Ni2In3(0001) (P-3m1, trigonal), 21.1-Å-thick slab
functional: PBEsol
density of electronic states g(E) within roughly 0.2 eV on either side of the Fermi level: 0.330 states/eV per atom

zinc-blende CuO, nitrogen replacing oxygen, 12.5% N substitution
functional: r²SCAN
cell length a: 4.458 angstrom
⟨d_NN⟩ (dopant site, 4-fold coordination): 1.846 angstrom
change in average atomic volume: -0.777 %

GaN(10-10), 5.5-Å-thick slab
functional: SevenNet-l3i5 (machine-learned potential)
E_surf: 1.4 J/m2

Mg5ZnO6 (Cmmm, orthorhombic)
functional: PBEsol+D3(BJ)
computed min. direct gap: 3.905 eV